DFT results

fluorite-type PtAl2 (Fm-3m) | DFT-r2SCAN | density of states within about 0.4 eV of the Fermi energy 0.374 states/eV per atom
trigonal Si2CGe (P3m1) | DFT (LDA) | density of states within about 0.4 eV of the Fermi energy 0.142 states/eV per atom
trigonal NbWMo2S8 (P3m1), neutral S vacancy (site 6 of 8), 36-atom host supercell | PBE+D3(BJ) | density of states within about 0.4 eV of the Fermi energy 0.254 states/eV per atom
trigonal NbWS2Se2 (P3m1), neutral antisite S on the Se sublattice (next to 3 W), 24-atom host supercell | DFT (LDA) (remark: doubtful) | density of states within about 0.4 eV of the Fermi energy 0.382 states/eV per atom
orthorhombic VTiSi2 (Pmmm), neutral Ti vacancy, 32-atom host supercell | DFT-PBE | density of states within about 0.4 eV of the Fermi energy 0.723 states/eV per atom
Si3CGe2 (Cm), neutral Ge-on-C antisite, 30-atom cell | DFT (LDA) | density of states within about 0.4 eV of the Fermi energy 0.072 states/eV per atom
PtNiSi2 (Pmc21) | DFT-PBE | density of states within about 0.4 eV of the Fermi energy 0.294 states/eV per atom
orthorhombic TaNbW2Si8 (Cmm2) | DFT-PBEsol | density of states within about 0.4 eV of the Fermi energy 0.251 states/eV per atom | Voigt–Reuss–Hill shear modulus 171.9 GPa | polycrystalline Young's modulus (Hill) 405.0 GPa
tetragonal Ag6InSn (P4/mmm), Pb substituting for In, substitution level 1/4 | DFT-PBEsol (remark: doubtful: the k-mesh, or the interpolation on it, may be too coarse) | density of states within about 0.4 eV of the Fermi energy 0.262 states/eV per atom
Mg2Mo3O8 (P63mc), neutral O vacancy (next to 1 Mg and 2 Mo), 26-atom cell | DFT (LDA) (remark: doubtful: the average over energy may be far from the value at the Fermi level itself, and can even change the other way) | density of states within about 0.4 eV of the Fermi energy 0.191 states/eV per atom
Pt3Al (P4/mbm) | revTPSS | density of states within about 0.4 eV of the Fermi energy 0.537 states/eV per atom
orthorhombic TaNb3CN3 (Pmm2), O substituting for N (next to 2 Nb and 4 Ta), 8.33% O-doped | DFT (LDA) | density of states within about 0.4 eV of the Fermi energy 0.296 states/eV per atom
cubic CuGaAl4O8 (F-43m), In substituting for Al, substitution level 1/8 | DFT (LDA) | density of states within about 0.4 eV of the Fermi energy 0.054 states/eV per atom
hexagonal NiS (11-20), film 6.8 angstroms in thickness | DFT (LDA) | density of states within about 0.4 eV of the Fermi energy 1.027 states/eV per atom
Hf2TiN3 (C2/m) | DFT-PBEsol | density of states within about 0.4 eV of the Fermi energy 0.366 states/eV per atom
orthorhombic TiMo3S4Se4 (Pmm2), neutral Se vacancy (next to 1 Mo and 2 Ti), 24-atom host supercell | GFN1-xTB (tight binding) (remark: doubtful: it relaxed to a cell whose proportions differ from the given one's by over 8%) | density of states within about 0.4 eV of the Fermi energy 0.501 states/eV per atom